## a-InGaZnO4 cooled at a rate of 3 × 10¹² K/s, In atom (bonded to 5 O; 2.50 Å from the defect) (the lower in coupling of 2 such) at an O vacancy holding two H (charge +2; as one H on metal and a hydroxyl; the missing O was bonded to 2 In and 1 Zn; nearest metals In at 2.1 Å, Zn at 2.1 Å, In at 2.2 Å, Ga at 2.9 Å and Zn at 3.4 Å)
DFT-r2SCAN results
remark: such values missed their lab check, which had only other elements; a learned potential made the glass
C_Q (e²qQ/h) of ¹¹⁵In: 355 MHz
quadrupolar asymmetry parameter ηQ: 0.80